CaMgGe (space group P4/nmm)
functional: r²SCAN+rVV10
net magnetization: 0.00 μB per atom